Calculations on Nb5Ru6Pd(001) [Immm, #71] (6.4 Å film) with DFT-PBEsol yield a surface energy of 2.8 J/m2.
With DFT-PBEsol, we obtain for the (100) surface of Hf2Mo3Ge4 [P21/c] (12.8 Å film) a surface energy of 1.8 J/m2.
With DFT-HSE06, we obtain for the (110) surface of Hf2Au3 [P4/nmm] (9.9 Å film) (remark: doubtful: it includes the strain energy of another functional's geometry) a surface energy of 1.4 J/m2.
With DFT-PBEsol, we obtain for NbV4Mn5(101) [P4/mmm, #123] (11.3 Å film) (remark: doubtful: the cells may be in different spin or electronic states, so their differences needn't come from the stated change) a surface energy of 3.6 J/m2.
With DFT-PBEsol, we obtain for the (11-20) surface of Zr2TiVC4 [R3m] (6.3 Å film) a surface energy of 3.2 J/m2.
With PBEsol+U, we obtain for VO(001) [P4/nmm, #129] (4.5 Å film) (remark: doubtful: it includes the strain energy of another functional's geometry) a surface energy of -1.2 J/m2.
With DFT-r2SCAN, we obtain for AgCu7(100) [I4/mmm, #139] (5.5 Å film) a surface energy of 1.6 J/m2.
With HSEsol, we obtain for the (100) surface of Co3Pt [I4/mmm] (3.6 Å film) (remark: doubtful: it includes the strain energy of another functional's geometry) a surface energy of 2.1 J/m2.
Calculations on Fe3As(0001) [P6_3/mmc, #194] (4.2 Å film) with BEEF-vdW (remark: doubtful: it includes the strain energy of another functional's geometry) yield a surface energy of 1.4 J/m2.
Calculations on Sc5RhPd4(101) [P4/mmm, #123] (12.8 Å film) with DFT-PBEsol yield a surface energy of 1.8 J/m2.
With DFT-HSE06, we obtain for RaGaAs(11-20) [P3m1, #156] (10.9 Å film) a surface energy of 0.4 J/m2.
Calculations on SrNiCu2(11-20) [R-3m, #166] (6.2 Å film) with DFT-PBEsol yield a surface energy of 1.3 J/m2.